DFT results

## orthorhombic ordered In₀.₇₅Ga₀.₂₅P₀.₂₅Sb₀.₇₅ (space group Amm2), neutral antisite In on the Ga sublattice (In_Ga), pure-element reservoirs, 32-atom supercell
PBEsol results
formation energy: 0.22 eV

## tetragonal C1 N1 Ti1 Zr1 (space group P4/mmm), neutral Ti vacancy (V_Ti), pure-element reservoirs, 32-atom supercell
r²SCAN results
formation energy: 4.16 eV